Compound  Case  Functional  Remark  Result
elementary step CHCH(C)O* + * → CHCHO* + C* on Rh(211)  -  r²SCAN+rVV10//rev-vdW-DF2  not checked against measurements; the slab's lower magnetic state isn't used  reaction energy relative to isolated adsorbed species, without coadsorbate interactions -0.99 eV
bare Ru(0001)  reaction RuCp2 → C10H9Ru* + H* (by C-H scission; RuCp2 = bis(cyclopentadienyl)ruthenium) at a full inhibitor layer of acetylacetone (enol) (bound by Hacac → C5H7O2* + ½ H2; 2.5 per nm²), less one molecule per cell,, 1.57 nm² cell  rev-vdW-DF2//r²SCAN+rVV10  not checked against measurements  ETS − E(separated reactants) -0.20 eV; activation barrier from the adsorbed state 0.46 eV; increase in TS energy caused by the inhibitor, relative to the uninhibited surface, each at its best site 1.51 eV; reaction energy with the products still adsorbed, referenced to the separated reactants -0.50 eV
OH-covered a-InGaZnO₄ with 6.9 OH nm⁻²  reaction O-Mg(C5H5)* + H2O → O-Mg(OH)* + CpH (co-reactant's ligand exchange; following O-H* + MgCp2 → O-Mg(C5H5)* + CpH; the grafted Mg is bonded to one O and one OH of the surface), 1.16 nm² simulation cell  r²SCAN+rVV10  this method missed its lab check on barriers; one patch of a glass that a learned potential made  activation energy from the adsorbed state 0.79 eV; saddle-point energy relative to the separated reactants -0.32 eV; reverse activation barrier measured from the adsorbed final state 0.23 eV; overall energy barrier including desorption (largest rise from any state to a later one) 1.42 eV
amorphous C₉₆H₅₄ (a-C:H, [H] = 36 at.%)  one N2 molecule, energetically preferred site in one glass model, centered 2.15 Å from the nearest atom of the unperturbed network, closest approach N–H at 2.16 Å  r²SCAN+rVV10  not checked against measurements; the glass is a bond-switching model; for the intact gas, which may also react with the glass  solution energy E_sol (gas-phase reference, negative = bound) 0.23 eV; ZPE correction to the solution energy 0.05 eV
fluorine incorporated in place of oxygen in an amorphous oxide of In, Ga and Zn in the atomic ratio 1:3:6  avg. of 7 sites, 1 Ga + 2 Zn around the defect anion, EF = E_CBM, vs. ½F₂ and ½O₂  HSE06 hybrid DFT  a learned potential made the glass; not checked against measurements  formation energy of the defect in the +1 charge state -0.44 eV
(101̄0) surface of AlN with one NH₂ group on each outermost aluminum atom and one hydrogen atom on each outermost nitrogen atom  reaction NH2* + aniline → NHPh* + NH3 (surface group's replacement), computational cell spanning 0.93 nm^2  RPBE//r²SCAN+rVV10  not checked against measurements; includes a rearrangement after desorption  gaseous product desorption energy -1.97 eV
the gas-phase reaction CH3C(O)OH + cyclo[OSiH2OSiH2OSiH2OSiH2] → CH3C(O)OSiH2OSiH2OSiH2OSiH2OH  second reactant: a molecular model of a siloxane ring of four Si; surface modeled: silica  r²SCAN-D4//ωB97X-D3(BJ)  not checked against measurements  activation enthalpy ΔH‡ at 298 K for the singlet pathway from isolated reactants 37.0 kJ mol⁻¹
gas-phase DEA reaction SF₅ + e⁻ → SF₄⁻ + F  -  r²SCAN-D4//ωB97X-D3(BJ)  not checked against measurements  thermochemical reaction threshold ΔE(0 K) 0.18 eV